Simulation summary

crystal & system & theory & remark & energy relative to the wurtzite phase [meV per formula unit] \\
\hline
zinc blende GaN with Be on 25% of the cation sites and Ge on 25% of the cation sites & stress-free, one quasi-random Ga24Be12Ge12N48 cell & r2SCAN meta-GGA & not checked against measurements & -4.5 \\
(Sr, Hf) co-doped layered hexagonal AlN with 12.5% Sr and 12.5% Hf on the cation sites, layers held flat & fully relaxed Al$_{36}$Sr$_6$Hf$_6$N$_{48}$ supercell, one special quasi-random structure & r2SCAN meta-GGA & not checked against measurements & 214.4 \\
Li/B co-doped zinc-blende ZnO (8.33% Li and 8.33% B, as fractions of cation sites) & fully relaxed Zn$_{40}$Li$_4$B$_4$O$_{48}$ supercell, one special quasi-random structure & r2SCAN meta-GGA & not checked against measurements & -12.7 \\
(Mg, Sn) co-doped layered hexagonal GaN with 4.17% Mg and 4.17% Sn on the cation sites, layers held flat & fully relaxed Ga$_{44}$Mg$_2$Sn$_2$N$_{48}$ supercell, one special quasi-random structure & GGA-PBEsol & not checked against measurements & 430.4 \\
Li/Ga co-doped rocksalt ZnO with 25% Li and 25% Ga on the cation sites & fully relaxed Zn$_{24}$Li$_{12}$Ga$_{12}$O$_{48}$ supercell, one special quasi-random structure & GGA-PBEsol & the same calculation in r2SCAN+rVV10 missed its lab check & 46.7 \\
Be/Si co-doped rocksalt AlN with 4.17% Be and 4.17% Si on the cation sites & fully relaxed Al$_{44}$Be$_2$Si$_2$N$_{48}$ supercell, one special quasi-random structure & r2SCAN+rVV10 & this method missed its lab check & 352.3 \\
Mg/Mo co-doped rocksalt AlN with 6.25% Mg and 2.08% Mo on the cation sites & fully relaxed Al$_{44}$Mg$_3$MoN$_{48}$ supercell, one special quasi-random structure & DFT-LDA & the same calculation in r2SCAN+rVV10 missed its lab check & 141.7 \\
(Zn, Ge) co-doped layered hexagonal AlN with 25% Zn and 25% Ge on the cation sites, layers held flat & fully relaxed Al$_{24}$Zn$_{12}$Ge$_{12}$N$_{48}$ supercell, one special quasi-random structure & r2SCAN+rVV10 & not checked against measurements & 377.2 \\
rock salt ZnO with Li on 8.33% of the cation sites and compensating vacancies on 4.17% of the O sites & stress-free, one quasi-random Zn44Li4O46 cell & GGA-PBEsol & the same calculation in r2SCAN+rVV10 missed its lab check & 154.7 \\
Ca/Ge co-doped zinc-blende AlN (4.17% Ca and 4.17% Ge, as fractions of cation sites) & fully relaxed Al$_{44}$Ca$_2$Ge$_2$N$_{48}$ supercell, one special quasi-random structure & r2SCAN meta-GGA & not checked against measurements & 62.6 \\
(Ca, Hf) co-doped layered hexagonal Al$_{0.67}$Sc$_{0.33}$N with 8.33% Ca and 8.33% Hf on the cation sites, layers held flat & fully relaxed Al$_{24}$Sc$_{16}$Hf$_4$Ca$_4$N$_{48}$ supercell, one special quasi-random structure & r2SCAN+rVV10 & not checked against measurements & 51.9 \\
Zn/Ge co-doped zinc-blende AlN (12.5% Zn and 12.5% Ge, as fractions of cation sites) & fully relaxed Al$_{36}$Zn$_6$Ge$_6$N$_{48}$ supercell, one special quasi-random structure & r2SCAN meta-GGA & not checked against measurements & -6.9 \\
Ca/Ge co-doped zinc-blende GaN (25% Ca and 25% Ge, as fractions of cation sites) & fully relaxed Ga$_{24}$Ca$_{12}$Ge$_{12}$N$_{48}$ supercell, one special quasi-random structure & HSE06 on r2SCAN+rVV10 geometries & not checked against measurements & 75.0 \\
zinc blende Al0.67Sc0.33N with P on 2.08% of the anion sites & stress-free, one quasi-random Al32Sc16PN47 cell & GGA-PBEsol & not checked against measurements & 100.2 \\
(In, Y) co-doped layered hexagonal AlN with 12.5% In and 12.5% Y on the cation sites, layers held flat & fully relaxed Al$_{36}$In$_6$Y$_6$N$_{48}$ supercell, one special quasi-random structure & HSE06 on r2SCAN+rVV10 geometries & not checked against measurements & 252.6 \\
zinc blende Zn0.67Mg0.33O with Zr on 4.17% of the cation sites and compensating vacancies on 4.17% of the cation sites & stress-free, one quasi-random Zn28Mg16Zr2O48 cell & r2SCAN meta-GGA & not checked against measurements & 35.8 \\
rock salt GaN with Mg on 12.5% of the cation sites and W on 4.17% of the cation sites & stress-free, one quasi-random Ga40Mg6W2N48 cell & r2SCAN+rVV10 & this method missed its lab check & 620.9 \\
nonpolar layered hexagonal AlN in which the layers are held flat and yttrium substitutes for 25% of all cations while occupying only alternate basal layers & relaxed lattice, Al$_{36}$Y$_{12}$N$_{48}$ simulation cell & HSE06 on r2SCAN+rVV10 geometries & not checked against measurements & 190.3 \\
Sr/Sn co-doped rocksalt AlN with 8.33% Sr and 8.33% Sn on the cation sites & fully relaxed Al$_{40}$Sr$_4$Sn$_4$N$_{48}$ supercell, one special quasi-random structure & r2SCAN+rVV10 & this method missed its lab check & 436.3 \\
rock salt ZnO with Al on 12.5% of the cation sites and compensating vacancies on 6.25% of the cation sites & stress-free, one quasi-random Zn39Al6O48 cell & DFT-LDA & the same calculation in r2SCAN+rVV10 missed its lab check & 111.4 \\
magnesium-doped zinc blende BeO, 41.7 at.% on the cation sublattice & fully relaxed Be$_{28}$Mg$_{20}$O$_{48}$ supercell, one special quasi-random structure & DFT-LDA & not checked against measurements & 30.4 \\
layered hexagonal (held flat) ZnO with Na on 16.7% of the cation sites and Ga on 16.7% of the cation sites & stress-free, one quasi-random Zn32Na8Ga8O48 cell & GGA-PBEsol & not checked against measurements & 75.5 \\
cubic (B1) ZnO with 4.17% Na on the cation sublattice and 2.08% compensating vacancies on the O sublattice & fully relaxed Zn$_{46}$Na$_2$O$_{47}$ supercell, one special quasi-random structure & GGA-PBEsol & the same calculation in r2SCAN+rVV10 missed its lab check & 179.1 \\
zinc blende AlN with Ti on 2.08% of the cation sites and C on 2.08% of the anion sites & stress-free, one quasi-random Al47TiCN47 cell & HSE06 on r2SCAN+rVV10 geometries & not checked against measurements & 54.0 \\
B/La co-doped rocksalt AlN with 4.17% B and 4.17% La on the cation sites & fully relaxed Al$_{44}$B$_2$La$_2$N$_{48}$ supercell, one special quasi-random structure & HSE06 on r2SCAN+rVV10 geometries & the same calculation in r2SCAN+rVV10 missed its lab check & 410.6 \\
zinc blende ZnO with Li on 4.17% of the cation sites and B on 4.17% of the cation sites & stress-free, one quasi-random Zn44Li2B2O48 cell & HSE06 on r2SCAN+rVV10 geometries & not checked against measurements & 25.5 \\
rock salt Al0.67Sc0.33N with P on 4.17% of the anion sites & stress-free, one quasi-random Al32Sc16P2N46 cell & GGA-PBEsol & the same calculation in r2SCAN+rVV10 missed its lab check & 98.3 \\